First-principles data

Calculations on SnBiSbTe4 (space group P21/m) with optB86b-vdW yield a theoretical band gap of 0.37 eV.
Calculations on Sr2MgTe3 (space group P-3m1) with DD-PBE0 yield a theoretical band gap of 2.45 eV.